Computed values

## Pb₂Hf₂Ge₁₁O₃₀ (P3̄1m), (101̄5) slab
HSE06, as a correction to r²SCAN+rVV10 results
ionisation energy calculated with HSE06: 9.04 eV
depth of the HSE06 conduction band edge below the vacuum level at the most stable surface: 6.48 eV